Simulation summary

Crystal	Functional	Remark	Result
Sr0.5Ca0.5SnO3/SrZr0.75Sn0.25O3 heterostructure on a (001) SrZr0.75Sn0.25O3 substrate	a dielectric-dependent hybrid + spin-orbit coupling	-	valence band offset Ev(Sr0.5Ca0.5SnO3) − Ev(SrZr0.75Sn0.25O3) -0.111 eV; theoretical band gap Eg of Sr0.5Ca0.5SnO3 4.234 eV; theoretical band gap Eg of SrZr0.75Sn0.25O3 6.239 eV
β-Al1.25In0.25Ga0.5O3/β-AlGaO3 heterostructure on a (010) β-Ga2O3 substrate	a dielectric-dependent hybrid + spin-orbit coupling	this method failed a lab check: barrier for holes	valence band offset Ev(β-Al1.25In0.25Ga0.5O3) − Ev(β-AlGaO3) -0.118 eV
NbGa3/SiGe (001) contact	r²SCAN	-	interface energy 1.22 J/m2
Rh (111) in contact with Ti-terminated Ti3SiC2 (0001)	r²SCAN+rVV10	-	film–substrate separation 2.17 angstrom
Co (10-10) (P6_3/mmc)/YCuS2 (100) (Pnma) stack	r²SCAN+rVV10	this method failed a lab check: work of separation	separation work 1.55 J/m2
I-42d ZnSnSb2(110) on F-43m YNiSb(110)	r²SCAN+rVV10	-	separation work 1.84 J/m2; smallest cross-interface atomic separation 2.62 angstrom; interface dipole (ID) 0.69 eV
crystalline V3Ru electrode on Al2O3, with 2 O/nm² at the interface	r²SCAN	a learned potential made the glass; this method failed its lab check	effective work function (EWF) 4.024 eV
HfSi/Si (001) contact, with interfacial Er	r²SCAN	-	interface energy 1.26 J/m2
Pnnm PtGe2(110) on P63/mmc MoS2(0001)	r²SCAN+rVV10 with HSE06 band edges	this method failed a lab check: a barrier's change between two metals on one substrate	Schottky barrier height for electrons 0.49 eV; Schottky barrier height for holes 0.96 eV
largely disordered Y electrode on Al2O3, with 4.5 O/nm² at the interface	r²SCAN	a learned potential made the glass	Φm,vac (separated metal slab) 3.317 eV
Hf0.6Ta0.4O2.2/4H-SiC heterojunction	dielectric-dependent PBE0	a learned potential made the glass	theoretical gate dielectric bandgap 5.910 eV
ZrAg/β-Ga2O3 (-201) contact	r²SCAN	-	interface energy -3.06 J/m2